Calculated properties

DFT-r2SCAN gives H at the coincidence-site interface formed by Mo(110) and 3C-SiC(111) with Si termination (preferred site, area per solute 0.84 nm², surface cell ratio 6:5, relative rotation 19.5°, residual SiC strain 2.3% / 0.2%) (remark: an idealized interface, with no sites tried inside the SiC) a r_min(H–Mo) measured from the solute of 1.96 angstrom, a net atomic charge of the H solute (Bader) of -0.49 e and a Voronoi volume of the H solute of 10.4 Å^3.